According to DFT (PBEsol), the band of the symmetric Si-O stretch of O bonded to two Si (mixed with the motion of the slab's own bonds; skeletal bend at Si bonded to C and three O; one mode per cell) at the reacting site after the step O-H* + SiPh(OMe)3 → O-SiPh(OMe)2* + MeOH on α-cristobalite SiO₂(101) surface with 4.9 single silanol groups per nm² (1.6 nm² cell) (remark: not checked against measurements; the product may have lower forms; less sure, as it couples to atoms that were held) has a per-cell infrared absorption intensity for light polarized normal to the surface of 1.8 km/mol.
According to DFT (PBEsol), the band of the Si-H stretch of SiH bonded to three Si (3 modes per cell) at the reacting site before the step SiHCl3(g) → SiCl3* + H* (at two bonded surface atoms (bare Si and bare Si)) on (110)-oriented silicon with hydrogen surface termination outside the reaction site (1.3 nm² cell) (remark: not checked against measurements) has a per-cell infrared absorption intensity for light polarized normal to the surface of 24 km/mol.